First-principles data

HSE03 gives a nanosheet of AsSe$_{2}$ (space group C2, no. 5) (thickness of 2 layers) (remark: doubtful) an ionization energy of 5.57 eV.

r2SCAN gives the (100) surface plane of Pd$_{8}$Cu$_{2}$In (space group C2/m, no. 12) (19.8 Å thick film) an electron work function of 4.79 eV.

r2SCAN predicts that HfNbTaTiC$_{4}$ (space group P$\bar{1}$, no. 2) has an average nearest-neighbor distance around Ta (CN = 6) of 2.220 Å.

HSE06 gives a neutral Ba vacancy (18-fold site) in Ba3Ag8Ga3 (space group P-1) (28-atom cell) a N(E) within ~0.4 eV of E$_{F}$ of 0.379 states/eV per atom.

PBEsol gives a neutral O-site vacancy (next to 1 Cr, 1 Mn and 1 Te) in MnCr$_{2}$TeO$_{8}$ (space group Cmmm, no. 65) (relative to the pure elements, supercell of 24 atoms) (remark: not the ground state) a formation enthalpy of 2.56 eV.

PBEsol gives the (100) surface plane of CsGdTe$_{4}$ (space group P4/nbm, no. 125) (10.2 Å thick film) an E$_{surf}$ of 0.41 J/m².

PBEsol predicts that the (11-20) surface of Ni2CuAl5 (space group R3m) (4.2 Å film) has an electron work function of 4.42 eV.

PBEsol predicts that Br substituting for O in MgO2 (space group Pa-3) (1 in 32) has a calculated HOMO-LUMO energy gap ΔE$_{HL}$ of 1.059 eV.

HSE06 predicts that Ga replacing In (site 1 of 5) in In$_{5}$AlP$_{2}$As$_{4}$ (space group P1, no. 1) (1-in-15 replacement) has a calculated maximum gap around the Fermi energy of 1.075 eV and a calculated HOMO-LUMO energy gap ΔE$_{HL}$ of 1.075 eV.

r2SCAN gives the (010) surface plane of LaBi$_{2}$Sb$_{2}$ (space group Cmcm, no. 63) (13.7 Å thick film) a N(E) within ~0.2 eV of E$_{F}$ of 0.680 states/eV per atom.

PBEsol gives Ru$_{2}$CoAg (space group P3m1, no. 156) a magnetic moment of 0.35 μ_B/atom.

vdW-DF-C09 predicts that BaIrNiAs$_{2}$ (space group I$\bar{4}$m2, no. 119) has a N(E) within ~0.4 eV of E$_{F}$ of 0.830 states/eV per atom.

PBEsol gives Ag replacing Sr (6-fold site) in Sr$_{3}$SiO$_{5}$ (space group P4/ncc, no. 130) (1-in-12 replacement) a calculated maximum gap around the Fermi energy of 3.080 eV and a calculated HOMO-LUMO energy gap ΔE$_{HL}$ of 0.033 eV.

HSE06 predicts that a neutral Si-site vacancy in Y$_{2}$Rh$_{3}$Si (space group R$\bar{3}$m, no. 166) (supercell size: 24 atoms) has a N(E) within ~0.4 eV of E$_{F}$ of 0.373 states/eV per atom.

TM gives a (11$\bar{2}$0)-oriented slab of ScMoC$_{2}$ (with a thickness of about 8 Å, orientation given in the ordered crystal's own axes) a calculated energy band gap of 0.00 eV.

HSE06 predicts that the (010) surface of BaSrCrO4 (space group P21/m) (11.5 Å film) has a highest spin moment of any atom of 1.613 Bohr magnetons.